DFT results

TASK on r²SCAN geometries gives crystalline ZnTe (F-43m) containing 6.25 Li_Zn impurities per hundred Zn sites (1.1×10²¹ cm⁻³) (periodic impurity array (q = 0), undoped r2SCAN+rVV10 latt. params., w/o SOC) (remark: not checked against measurements) a number of delocalised holes introduced per dopant of 1.
LAK on r²SCAN geometries predicts that InSb (space group F-43m) doped with 9.0×10²⁰ cm⁻³ Ge occupying 6.25% of the Sb sublattice (periodic impurity array (q = 0), undoped r2SCAN+rVV10 latt. params., w/o SOC) (remark: not checked against measurements) has a number of delocalised holes introduced per dopant of 1.
r2SCAN meta-GGA gives GaAlAs2:Be (P-4m2, 12.5% of Al sites, [Be] = 1.4×10²¹ cm⁻³) (ordered alloy, periodic dopants in charge state q = 0, undoped lattice parameters from r2SCAN, w/o SOC) (remark: not checked against measurements) a number of delocalised holes introduced per dopant of 1.
r2SCAN meta-GGA gives BAs (F-43m) with C on 3.12% of the As sites (1.1×10²¹ cm⁻³) (periodic array of neutral dopants, at the undoped r2SCAN lattice, no spin-orbit coupling) (remark: not checked against measurements) a number of delocalised holes introduced per dopant of 1.
LAK on r²SCAN geometries predicts that InSb (F-43m) with C on 1.56% of the Sb sites (2.3×10²⁰ cm⁻³) (periodic array of neutral dopants, at the undoped r2SCAN+rVV10 lattice, no spin-orbit coupling) (remark: not checked against measurements) has a number of delocalised holes introduced per dopant of 1.
TASK on r²SCAN geometries predicts that crystalline ZnTe (F-43m) containing 6.25 Na_Zn impurities per hundred Zn sites (1.1×10²¹ cm⁻³) (periodic impurity array (q = 0), undoped r2SCAN+rVV10 latt. params., w/o SOC) (remark: not checked against measurements) has a number of delocalised holes introduced per dopant of 1.
TASK on r²SCAN geometries gives AlAs (F-43m) with Be on 3.12% of the Al sites (6.8×10²⁰ cm⁻³) (periodic array of neutral dopants, at the undoped r2SCAN lattice, no spin-orbit coupling) (remark: not checked against measurements) a number of delocalised holes introduced per dopant of 1.
r2SCAN meta-GGA predicts that CdTe (F-43m) with Li on 6.25% of the Cd sites (9.0×10²⁰ cm⁻³) (periodic array of neutral dopants, at the undoped r2SCAN+rVV10 lattice, no spin-orbit coupling) (remark: not checked against measurements) has a number of delocalised holes introduced per dopant of 1.
HSE06 on r²SCAN geometries predicts that Be_B-doped cubic BN (F-43m) at 3.12% B-site occupancy (2.7×10^21 cm^-3) (periodic dopants in charge state q = 0, undoped lattice parameters from r2SCAN, w/o SOC) (remark: not checked against measurements) has a number of delocalised holes introduced per dopant of 1 and a calculated undoped host band gap of 5.785 eV.
LAK on r²SCAN geometries gives ZnTe (space group F-43m) doped with 2.8×10²⁰ cm⁻³ N occupying 1.56% of the Te sublattice (periodic impurity array (q = 0), undoped r2SCAN+rVV10 latt. params., w/o SOC) (remark: not checked against measurements) a number of delocalised holes introduced per dopant of 1.
LAK on r²SCAN geometries gives GaAlAs2:Mg (P-4m2, 12.5% of Ga sites, [Mg] = 1.4×10²¹ cm⁻³) (ordered alloy, periodic dopants in charge state q = 0, undoped lattice parameters from r2SCAN, w/o SOC) (remark: not checked against measurements) a number of delocalised holes introduced per dopant of 1.
TASK on r²SCAN geometries gives CdTe (F-43m) with P on 3.12% of the Te sites (4.5×10²⁰ cm⁻³) (periodic array of neutral dopants, at the undoped r2SCAN+rVV10 lattice, no spin-orbit coupling) (remark: not checked against measurements) a number of delocalised holes introduced per dopant of 1.
r2SCAN meta-GGA gives Si3Ge (P-4m2) doped with gallium to 2.5×10²⁰ cm⁻³ (0.694% of the silicon sites) (ordered-alloy crystal, periodically repeated neutral dopant, C2v site next to 2 Si and 2 Ge, fixed undoped r2SCAN cell, no spin–orbit coupling) (remark: not checked against measurements; another form is close in energy, and other methods may prefer it) a number of delocalised holes introduced per dopant of 1.
LAK on r²SCAN+rVV10 geometries gives 2H-phase MoSe2 (P63/mmc) with 4.17% Zr-for-Mo substitution (dopant concentration 6.7×10²⁰ cm⁻³) (bulk layered structure, periodically repeated neutral impurities, r2SCAN+rVV10 lattice of the pure host, spin-orbit coupling not included) (remark: not checked against measurements; one dopant per cell can't show mixed charge states) a number of delocalised holes introduced per dopant of 2.
LAK on r²SCAN geometries predicts that crystalline BAs (F-43m) containing 6.25 Ge_As impurities per hundred As sites (2.3×10²¹ cm⁻³) (periodic dopants in charge state q = 0, undoped lattice parameters from r2SCAN, w/o SOC) (remark: not checked against measurements) has a number of delocalised holes introduced per dopant of 1.
TASK on r²SCAN geometries gives GaAlAs2 (P-4m2) doped with silicon to 6.8×10²⁰ cm⁻³ (3.12% of the arsenic sites) (ordered alloy, periodic dopants in charge state q = 0, undoped lattice parameters from r2SCAN, w/o SOC) (remark: not checked against measurements) a number of delocalised holes introduced per dopant of 1.
HSE06 on r²SCAN geometries predicts that crystalline AlSb (F-43m) containing 6.25 Si_Sb impurities per hundred Sb sites (1.1×10²¹ cm⁻³) (periodic impurity array (q = 0), undoped r2SCAN+rVV10 latt. params., w/o SOC) (remark: not checked against measurements) has a number of delocalised holes introduced per dopant of 1 and a calculated undoped host band gap of 1.738 eV.
TASK on r²SCAN+rVV10 geometries predicts that 2H-phase MoTe2 (P63/mmc) with 3.12% V-for-Mo substitution (dopant concentration 4.1×10²⁰ cm⁻³) (bulk layered structure, periodically repeated neutral impurities, r2SCAN+rVV10 lattice of the pure host, spin-orbit coupling not included) (remark: not checked against measurements) has a number of delocalised holes introduced per dopant of 1.
TASK on r²SCAN geometries gives GaSb (F-43m) with Si on 3.12% of the Sb sites (5.5×10²⁰ cm⁻³) (periodic array of neutral dopants, at the undoped r2SCAN+rVV10 lattice, no spin-orbit coupling) (remark: not checked against measurements) a number of delocalised holes introduced per dopant of 1.
r2SCAN meta-GGA gives InAlP2:Mg (P-4m2, 12.5% of In sites, [Mg] = 1.4×10²¹ cm⁻³) (ordered alloy, periodic dopants in charge state q = 0, undoped lattice parameters from r2SCAN, w/o SOC) (remark: not checked against measurements) a number of delocalised holes introduced per dopant of 1.
LAK on r²SCAN+rVV10 geometries predicts that γ-InSe (R3m) doped with As on 6.25% of the Se sites (1.1×10²¹ cm⁻³) (layered bulk, q = 0 dopants in a periodic supercell, site adjacent to 3 In on the −z side of its layer, cell fixed at the host r2SCAN+rVV10 lattice, dopant site 3m, spin-orbit coupling not included) (remark: not checked against measurements; another form is close in energy, and other methods may prefer it) has a number of delocalised holes introduced per dopant of 1.
r2SCAN meta-GGA gives Ge:Mg (Fd-3m, [Mg] = 6.8×10²⁰ cm⁻³, 1.56% of Ge sites) (periodic arrangement of neutral dopant atoms, undoped bulk r2SCAN cell dimensions, without spin-orbit coupling, E_CBM evaluated at L) (remark: not checked against measurements) a number of delocalised holes introduced per dopant of 2.